Calculated properties

[r²SCAN] Al4CoEu2Ge2 (I4/mmm): net magnetic moment = 0.00 μB/atom